Computed values

When Cs2Se (phase not stated) is measured, the density is 4.39 g/cm³ (pycnometric). Cs2Se [Fdd2, No. 43] was studied in r2SCAN, where its lattice constant a equals 10.78 Å, its lattice constant b equals 19.54 Å, its lattice constant c equals 5.511 Å, its density equals 3.947 g/cm³, its mean distance to the nearest neighbour equals 3.530 Å and its shortest distance from Cs to another atom equals 3.530 Å.

WMoP2Br2 [P-6m2, No. 187] was studied in rev-vdW-DF2, where its lattice constant a equals 3.225 Å, its lattice constant c equals 12.41 Å, its density equals 7.449 g/cm³ and its mean distance to the nearest neighbour equals 2.551 Å.

TaVS5 [I4mm, No. 107] (at 1.5 GPa) was studied in PBEsol, where its lattice constant a equals 6.235 Å, its lattice constant c equals 10.82 Å, its density equals 3.095 g/cm³, its mean distance to the nearest neighbour equals 2.191 Å, its shortest distance from V to its first shell of neighbours equals 2.135 Å and its longest distance from V to its first shell of neighbours equals 2.210 Å.

Within PBEsol, YSc2InN4 [R-3m, No. 166] (+1% biaxial strain in the (10-10) plane) is found to have a lattice constant a of 3.273 Å, a lattice constant c of 32.03 Å, a density of 5.817 g/cm³, a mean distance to the nearest neighbour of 2.281 Å, a shortest distance from Y to its first shell of neighbours of 2.376 Å and a longest distance from Y to its first shell of neighbours of 2.387 Å.